| formula | system | method | remark | isotropic HFCC (14N) of the atom with the largest spin population, charge state +4 [MHz] |
|---|---|---|---|---|
| near-interfacial V_O defect with one N atom added, a-Al₂O₃ on a-InGaZn₄O₇ | in the amorphous Al₂O₃, 0.2 Å away from interface 1 | HSE06 | one site in one model; the defect moves or rebonds away from this site; this method missed its lab check | 51.4 |